Simulation summary

- Al0.67Sc0.33N constrained to the flat-layered hexagonal structure and containing 12.5% Ca on a cation basis plus compensating V_N on 4.17% of the N sublattice, cell and ions relaxed to zero stress, single Al26Sc16Ca6N46 SQS cell: HSE06 on r2SCAN+rVV10 geometries (remark: not checked against measurements) energy relative to the wurtzite phase 44.4 meV per formula unit
- cubic zinc-blende AlN with 33.3% of the cations substituted by Ga, cell and ions relaxed to zero stress, single Al32Ga16N48 SQS cell: HSE06 on r2SCAN+rVV10 geometries (remark: not checked against measurements) energy relative to the wurtzite phase 35.1 meV per formula unit
- rocksalt-structured Al0.67Sc0.33N with substitutional In at a cation fraction of 2.08%, cell and ions relaxed to zero stress, single Al31Sc16InN48 SQS cell: DFT-PBEsol (remark: the same calculation in r2SCAN+rVV10 missed its lab check) energy relative to the wurtzite phase 42.3 meV per formula unit
- cubic zinc-blende Al0.83Sc0.17N with 2.08% of the cations substituted by Gd, cell and ions relaxed to zero stress, single Al39Sc8GdN48 SQS cell: DFT (r2SCAN) (remark: not checked against measurements) energy relative to the wurtzite phase 75.3 meV per formula unit